Compound, Symmetry, Case, Method, Remark, Result
Al7BN8, Cm, "interstitial C, an ordered alloy, with the pure elements as reservoirs", HSE06, a lower state may be missing; not checked against measurements, most stable charge with Fermi level in mid gap 1 e; formation energy with Fermi level at valence band top (charge +1) 1.49 eV
adjacent Nb_W–P_Se complex in free-standing monolayer 2H-WSe2, -, -, dielectric-dependent range-separated hybrid r2SCAN, -, most stable charge with Fermi level in mid gap -1 e; highest stable charge 0.00 e; lowest stable charge -2 e